At the r2SCAN meta-GGA level, a two-dimensional crystal of Sn2Pt2Se3S5 (remark: doubtful: it includes the strain energy of another functional's geometry) shows an alloy formation energy referenced to the corresponding SnPtS4 and SnPtSe4 sheets of 17.61 meV per atom.